{"compound": "monoclinic hafnia", "space_group": "P2₁/c, no. 14", "system": "O–Ti defect pair (Oᵢ–Ti_Hf), charge -1, spin 1/2, about C1 symmetry, nucleus: Ti with 7 O at 1.86 to 2.52 Å, part of the defect, 3.61 Å from the atom with the most spin", "method": "PBEsol on HSE06 geometries", "remark": "transition-metal guests' couplings missed their lab check; this charge is never the stable one", "A_iso(⁴⁷Ti) [MHz]": -0.20, "dipolar hyperfine constant T for ⁴⁷Ti (A∥ = a_iso + 2T) [MHz]": -0.08}
{"compound": "rutile (titanium dioxide)", "system": "Rh substitutional on Ti (RhTi), charge +1, spin 1, about Cs symmetry, nucleus: Ti with 6 O at 1.82 to 2.16 Å, 3.66 Å from the atom with the most spin, mean of 2 alike", "method": "PBEsol on HSE06 geometries", "remark": "hardly checked against measurements for such a metal", "A_iso(⁴⁷Ti) [MHz]": 0.41, "dipolar hyperfine constant T for ⁴⁷Ti (A∥ = a_iso + 2T) [MHz]": -0.40}